Simulation summary

YVN2 in P63/mmc, neutral Y vacancy, 32-atom cell, from the pure elements | MS1 | defect formation energy: 4.15 eV
(101̄1) rhombohedral Mn₃Ga₄ surface in R3̄m, 3.5 Å film | HISS | largest spin moment on one atom: 4.348 μB